First-principles data

Q: What does r2SCAN meta-GGA give for a Ga atom (bonded to 4 O; 3.27 Å from the defect) at an O vacancy (charge 0; the missing O was bonded to 1 Ga and 2 Zn; nearest metals Zn at 1.6 Å, Ga at 1.7 Å, Zn at 1.8 Å, Zn at 2.7 Å and Zn at 3.3 Å) in amorphous InGaZnO4 (remark: such values missed their lab check; a learned potential made the glass)?
A: The ⁷¹Ga NMR quadrupolar coupling parameter C_Q is -23.2 MHz and the quadrupolar asymmetry parameter ηQ is 0.65.